Compound	Symmetry	Theory	Result
AcScO2Se	P4mm	r²SCAN	me* (∥ ab) 3.0 m₀; electron effective mass me* along the c direction 0.31 m₀
CsLi2I2Cl	Cmcm	r2SCAN+rVV10	me* along a 0.34 m₀; electron effective mass along the b axis 0.44 m₀; electron effective mass me* along the c direction 0.46 m₀
rhombohedral CdUO4	-	r²SCAN	me* (∥ ab) 2.5 m₀
LiCuPdCl6	P42nm	r²SCAN	me* (∥ ab) 0.52 m₀; electron effective mass me* along the c direction 33 m₀
Li4RuSbO6	C2	r²SCAN	electron effective mass along the b axis 13 m₀
Rb2EuP4O12	I-4	r²SCAN	me* (∥ ab) 0.51 m₀; electron effective mass me* along the c direction 0.54 m₀
NiPdO3	R-3	r2SCAN+U	me* (∥ ab) 3.0 m₀; electron effective mass me* along the c direction 1.9 m₀
LiSc2NbN4	Fmm2	r²SCAN	me* along a 0.40 m₀; electron effective mass me* along the c direction 0.42 m₀; electron effective mass along the b axis 6.4 m₀
Na3ZrV2Se6	C2/m	r²SCAN	electron effective mass along the b axis 22 m₀; electron effective mass in a direction tilted 4 degrees from the a axis 32 m₀
Ga2TeSeS	Cc	r2SCAN+rVV10	electron m* at 6° relative to the a–b plane normal 0.11 m₀; effective electron mass m*e (⊥ to that direction) 0.23 m₀
FrGa3	I-4m2	r²SCAN	me* (∥ ab) 0.11 m₀; electron effective mass me* along the c direction 0.34 m₀
KYPuCl6	P-31c	r2SCAN+rVV10	me* (∥ ab) 2.4 m₀; electron effective mass me* along the c direction 11 m₀
CsAgMgBr4	P21/m	r2SCAN+rVV10	electron effective mass along the b axis 0.34 m₀; electron effective mass at 19° from [10−1] 0.35 m₀; electron effective mass at 8° from [101] 0.38 m₀
TaV(PO4)3	R3c	r2SCAN+U	me* (∥ ab) 4.7 m₀; electron effective mass me* along the c direction 4.1 m₀
Rb2Al2Si3O10	Fdd2	r²SCAN	electron effective mass me* along the c direction 0.47 m₀; me* along a 0.48 m₀; electron effective mass along the b axis 0.49 m₀
C15H14O5S	P-1	r2SCAN+rVV10	electron effective mass at 4° from [110] 22 m₀
RbBa2AcF8	I-4m2	r²SCAN	me* (∥ ab) 0.56 m₀; electron effective mass me* along the c direction 0.53 m₀
NiGa2MoO6	C2/c	r2SCAN+U	electron m* at 6° relative to the a–b plane normal 7.3 m₀; electron effective mass in a direction tilted 6 degrees from the a axis 21 m₀; electron effective mass along the b axis 28 m₀
Mg14FeAlO16	Pmmm	r2SCAN+U	me* along a 0.37 m₀; electron effective mass along the b axis 0.38 m₀; electron effective mass me* along the c direction 0.38 m₀
NaCdVO4	Cmcm	r²SCAN	electron effective mass me* along the c direction 1.9 m₀; electron effective mass along the b axis 5.9 m₀; me* along a 7.2 m₀
Rb3Nd2TbTe6	C2/m	r2SCAN+rVV10	electron effective mass along the b axis 0.43 m₀; me* along a 0.43 m₀; conduction-band effective mass normal to the (001) plane 0.72 m₀
Pt2SeS	P-4m2	r²SCAN	me* (∥ ab) 0.91 m₀; electron effective mass me* along the c direction 0.66 m₀
AgSb2F11	I4/mcm	r²SCAN	me* (∥ ab) 0.59 m₀; electron effective mass me* along the c direction 0.61 m₀
CsRbPbBr4	I4mm	r2SCAN+rVV10	me* (∥ ab) 0.23 m₀; electron effective mass me* along the c direction 6.3 m₀
C20H14N6PdS4	P-1	r2SCAN+rVV10	electron effective mass in a direction tilted 6 degrees from the a axis 3.5 m₀; conduction-band effective mass 8° off the ac-plane normal 15 m₀; electron m* at 5° relative to the a–b plane normal 47 m₀
CaAg2RuF8	P2/m	r²SCAN	electron effective mass along the b axis 46 m₀
C6H14N4S2	P-1	r2SCAN+rVV10	electron effective mass at 6° from [101] 4.8 m₀; electron effective mass at 19° from [1−10] 11 m₀; electron effective mass at 12° from [11−1] 17 m₀
Rb2LiVBr6	C2/m	r2SCAN+U+rVV10	electron effective mass in a direction tilted 2 degrees from the a axis 46 m₀
RbNaTl2Br8	I-4	r2SCAN+rVV10	me* (∥ ab) 0.44 m₀; electron effective mass me* along the c direction 0.64 m₀
Rb3YTa2O8	P-3m1	r²SCAN	me* (∥ ab) 0.47 m₀; electron effective mass me* along the c direction 0.58 m₀
BaPdPtO6	P312	r²SCAN	me* (∥ ab) 1.4 m₀
BaLaSb2S6	P21/c	r2SCAN+rVV10	me* along a 0.27 m₀; conduction-band effective mass normal to the (001) plane 2.6 m₀; electron effective mass along the b axis 4.3 m₀